DFT results

1. Ni$_9$Co$_2$As (space group P4/mmm, tetragonal), -2.4% biaxial strain parallel to (001), zero out-of-plane strain: DFT-PBEsol magnetic moment 0.6 μ_B/atom